Relaxed structures from a DFT study of an uncharged 180° domain wall in an NbOI2-type monolayer of NbOFCl (F above, Cl below)

They can include metastable forms, forms that only their symmetry keeps from distorting, and reference structures, such as a clean host or a free molecule. Many lattices were held, and may come from another functional.

A free-standing sheet (4 Cl, 4 F, 4 Nb and 4 O atoms), relaxed in r2SCAN+rVV10:
16
Lattice="3.8372 0 0 0 12.6711 0 0 0 18" pbc="T T F"
Cl 0.049 0 7.247
Cl 0.049 6.336 7.247
Cl 0.006 3.168 7.443
Cl 0.092 9.503 7.443
Nb 0.13 1.409 9.197
Nb 0.13 4.927 9.197
Nb 3.805 7.744 9.197
Nb 3.805 11.262 9.197
O 1.959 1.467 9.305
O 1.959 4.869 9.305
O 1.976 7.802 9.305
O 1.976 11.204 9.305
F 0.001 3.168 10.409
F 0.097 9.503 10.409
F 0.049 0 10.755
F 0.049 6.336 10.755

A free-standing sheet (8 Cl, 8 F, 8 Nb and 8 O atoms), relaxed in r2SCAN+rVV10:
32
Lattice="3.8372 0 0 0 25.3422 0 0 0 18" pbc="T T F"
Cl 0.049 0 7.248
Cl 0.053 6.336 7.247
Cl 0.049 12.671 7.248
Cl 0.045 19.007 7.247
Cl 3.836 3.167 7.442
Cl 3.836 9.504 7.442
Cl 0.099 15.838 7.442
Cl 0.099 22.175 7.442
Nb 0.129 1.409 9.199
Nb 0.119 4.926 9.196
Nb 0.119 7.745 9.196
Nb 0.129 11.262 9.199
Nb 3.806 14.08 9.199
Nb 3.816 17.597 9.196
Nb 3.816 20.416 9.196
Nb 3.806 23.933 9.199
O 1.958 1.467 9.304
O 1.95 4.853 9.302
O 1.95 7.818 9.302
O 1.958 11.204 9.304
O 1.977 14.138 9.304
O 1.985 17.524 9.302
O 1.985 20.489 9.302
O 1.977 23.875 9.304
F 0.004 3.165 10.412
F 0.004 9.506 10.412
F 0.094 15.836 10.412
F 0.094 22.177 10.412
F 0.049 0 10.757
F 0.001 6.336 10.75
F 0.049 12.671 10.757
F 0.096 19.007 10.75

A free-standing sheet (8 Cl, 8 F, 8 Nb and 8 O atoms), relaxed in r2SCAN+rVV10:
32
Lattice="3.8372 0 0 0 25.3422 0 0 0 18" pbc="T T F"
Cl 0.058 0 7.248
Cl 0.058 6.336 7.248
Cl 0.058 12.671 7.248
Cl 0.058 19.007 7.248
Cl 3.834 3.168 7.442
Cl 3.834 9.503 7.442
Cl 3.834 15.839 7.442
Cl 3.834 22.174 7.442
Nb 0.123 1.41 9.198
Nb 0.123 4.926 9.198
Nb 0.123 7.745 9.198
Nb 0.123 11.261 9.198
Nb 0.123 14.081 9.198
Nb 0.123 17.597 9.198
Nb 0.123 20.417 9.198
Nb 0.123 23.932 9.198
O 1.954 1.482 9.302
O 1.954 4.853 9.302
O 1.954 7.818 9.302
O 1.954 11.189 9.302
O 1.954 14.153 9.302
O 1.954 17.524 9.302
O 1.954 20.489 9.302
O 1.954 23.86 9.302
F 0.012 3.168 10.416
F 0.012 9.503 10.416
F 0.012 15.839 10.416
F 0.012 22.174 10.416
F 0.006 0 10.752
F 0.006 6.336 10.752
F 0.006 12.671 10.752
F 0.006 19.007 10.752

A free-standing sheet (8 Cl, 8 F, 8 Nb and 8 O atoms), relaxed in r2SCAN+rVV10:
32
Lattice="3.8372 0 0 0 25.3422 0 0 0 18" pbc="T T F"
Cl 3.816 0.001 7.248
Cl 0.118 6.335 7.248
Cl 0.118 12.672 7.248
Cl 3.816 19.006 7.248
Cl 0.049 3.168 7.442
Cl 0.057 9.503 7.442
Cl 0.049 15.839 7.442
Cl 0.04 22.174 7.442
Nb 3.749 1.41 9.198
Nb 0.185 4.925 9.198
Nb 0.184 7.745 9.198
Nb 0.184 11.262 9.198
Nb 0.185 14.081 9.198
Nb 3.749 17.596 9.198
Nb 3.751 20.416 9.198
Nb 3.751 23.933 9.198
O 1.923 1.482 9.303
O 2.012 4.854 9.303
O 2.015 7.817 9.302
O 2.015 11.189 9.302
O 2.012 14.153 9.303
O 1.923 17.525 9.303
O 1.92 20.488 9.302
O 1.92 23.86 9.302
F 0.049 3.168 10.414
F 0.073 9.503 10.416
F 0.049 15.839 10.414
F 0.025 22.174 10.416
F 0.032 0.001 10.752
F 0.065 6.335 10.752
F 0.065 12.672 10.752
F 0.032 19.006 10.752

A free-standing sheet (4 Cl, 4 F, 4 Nb and 4 O atoms), relaxed in PBEsol:
16
Lattice="3.8414 0 0 0 12.622 0 0 0 18" pbc="T T F"
Cl 0.049 0 7.26
Cl 0.049 6.311 7.26
Cl 0.003 3.156 7.452
Cl 0.095 9.467 7.452
Nb 0.133 1.408 9.19
Nb 0.133 4.903 9.19
Nb 3.806 7.719 9.19
Nb 3.806 11.214 9.19
O 1.964 1.458 9.291
O 1.964 4.853 9.291
O 1.975 7.769 9.291
O 1.975 11.164 9.291
F 3.84 3.156 10.407
F 0.099 9.467 10.407
F 0.049 0 10.742
F 0.049 6.311 10.742

A free-standing sheet (8 Cl, 8 F, 8 Nb and 8 O atoms), relaxed in PBEsol:
32
Lattice="3.8414 0 0 0 25.2441 0 0 0 18" pbc="T T F"
Cl 0.049 0 7.263
Cl 0.057 6.311 7.26
Cl 0.049 12.622 7.263
Cl 0.041 18.933 7.26
Cl 3.837 3.154 7.451
Cl 3.837 9.468 7.451
Cl 0.103 15.776 7.451
Cl 0.103 22.09 7.451
Nb 0.132 1.408 9.193
Nb 0.122 4.902 9.189
Nb 0.122 7.72 9.189
Nb 0.132 11.214 9.193
Nb 3.807 14.03 9.193
Nb 3.817 17.524 9.189
Nb 3.817 20.342 9.189
Nb 3.807 23.836 9.193
O 1.963 1.458 9.291
O 1.955 4.834 9.286
O 1.955 7.788 9.286
O 1.963 11.164 9.291
O 1.976 14.08 9.291
O 1.984 17.456 9.286
O 1.984 20.41 9.286
O 1.976 23.786 9.291
F 0.003 3.154 10.412
F 0.003 9.468 10.412
F 0.095 15.776 10.412
F 0.095 22.09 10.412
F 0.049 0 10.745
F 0.002 6.311 10.736
F 0.049 12.622 10.745
F 0.096 18.933 10.736

A free-standing sheet (8 Cl, 8 F, 8 Nb and 8 O atoms), relaxed in PBEsol:
32
Lattice="3.8414 0 0 0 25.2441 0 0 0 18" pbc="T T F"
Cl 0.06 0 7.262
Cl 0.06 6.311 7.262
Cl 0.06 12.622 7.262
Cl 0.06 18.933 7.262
Cl 3.833 3.156 7.451
Cl 3.833 9.467 7.451
Cl 3.833 15.778 7.451
Cl 3.833 22.089 7.451
Nb 0.124 1.41 9.191
Nb 0.124 4.902 9.191
Nb 0.124 7.721 9.191
Nb 0.124 11.213 9.191
Nb 0.124 14.032 9.191
Nb 0.124 17.524 9.191
Nb 0.124 20.343 9.191
Nb 0.124 23.835 9.191
O 1.958 1.476 9.287
O 1.958 4.835 9.287
O 1.958 7.787 9.287
O 1.958 11.146 9.287
O 1.958 14.099 9.287
O 1.958 17.457 9.287
O 1.958 20.41 9.287
O 1.958 23.768 9.287
F 0.011 3.156 10.416
F 0.011 9.467 10.416
F 0.011 15.778 10.416
F 0.011 22.089 10.416
F 0.005 0 10.738
F 0.005 6.311 10.738
F 0.005 12.622 10.738
F 0.005 18.933 10.738

A free-standing sheet (8 Cl, 8 F, 8 Nb and 8 O atoms), relaxed in PBEsol:
32
Lattice="3.8414 0 0 0 25.2441 0 0 0 18" pbc="T T F"
Cl 3.822 0 7.262
Cl 0.117 6.311 7.262
Cl 0.117 12.622 7.262
Cl 3.822 18.933 7.262
Cl 0.049 3.156 7.451
Cl 0.05 9.467 7.451
Cl 0.049 15.778 7.451
Cl 0.048 22.089 7.451
Nb 3.758 1.409 9.191
Nb 0.182 4.902 9.191
Nb 0.182 7.72 9.191
Nb 0.182 11.213 9.191
Nb 0.182 14.031 9.191
Nb 3.758 17.524 9.191
Nb 3.757 20.342 9.191
Nb 3.757 23.835 9.191
O 1.926 1.475 9.287
O 2.013 4.836 9.287
O 2.016 7.787 9.287
O 2.016 11.146 9.287
O 2.013 14.097 9.287
O 1.926 17.458 9.287
O 1.923 20.409 9.287
O 1.923 23.768 9.287
F 0.049 3.156 10.413
F 0.068 9.467 10.416
F 0.049 15.778 10.413
F 0.03 22.089 10.416
F 0.035 0 10.739
F 0.063 6.311 10.739
F 0.063 12.623 10.739
F 0.035 18.933 10.739
